Calculated properties

Task: estimate the r²SCAN result for the (0 0 1) surface plane of monoclinic VP4 (vanadium tetraphosphide) (C2/m) (9.8 Å thin film).
Answer: surface energy 1.43 J/m2

Task: estimate the SOGGA result for the monoclinic Bi3 Sc1 Se6(0 1 0) surface (P21/m) (8.0 Å thin film) (remark: doubtful: it includes the strain energy of another functional's geometry).
Answer: surface energy 0.40 J/m2

Task: estimate the HSE06 result for the trigonal Au3 Cu1 Pd2 Sn6(10-10) surface (P-3m1) (10.9 Å thin film) (remark: doubtful: it includes the strain energy of another functional's geometry).
Answer: surface energy 0.80 J/m2

Task: estimate the SevenNet-0 (machine-learned potential) result for the (100) surface of Rb2RuCl5Br (I4mm) (14.1 Å film).
Answer: surface energy 0.07 J/m2

Task: estimate the LDA result for the tetragonal Ir2 Ti2 Y1(1 0 0) surface (I4/mmm) (8.4 Å thin film) (remark: doubtful: it includes the strain energy of another functional's geometry).
Answer: surface energy 2.00 J/m2

Q: What does PET-OMat-S (machine-learned potential) give for the monoclinic Al5 Co1 Ni4(1 1 0) surface (C2/m) (7.6 Å thin film)?
A: The surface energy is 1.86 J/m2.

Q: What does HSE12 give for the orthorhombic Co1 Ti1(0 0 1) surface (Cmcm) (7.9 Å thin film) (remark: doubtful: it includes the strain energy of another functional's geometry)?
A: The surface energy is 2.70 J/m2.

Task: estimate the PBEsol result for the monoclinic Ca2 N5 W2(0 0 1) surface (C2/m) (11.4 Å thin film).
Answer: surface energy 0.78 J/m2

Task: estimate the HSE06 result for the (001) surface of NiSb2 (Pa-3) (9.3 Å film) (remark: doubtful: it includes the strain energy of another functional's geometry).
Answer: surface energy 0.54 J/m2

Task: estimate the SevenNet-l3i5 (machine-learned potential) result for the tetragonal Ga1 Nb1 Zr1(1 0 0) surface (P4/nmm) (3.8 Å thin film).
Answer: surface energy 1.76 J/m2

Q: What does HISS give for the tetragonal Ag1 Cu1 La1 Y1(1 1 0) surface (P4mm) (7.5 Å thin film) (remark: doubtful: it includes the strain energy of another functional's geometry)?
A: The surface energy is 0.95 J/m2.

Task: estimate the r2SCAN+rVV10 result for the (11-20) surface of ScZn2 (P6/mmm) (6.4 Å film).
Answer: surface energy 1.84 J/m2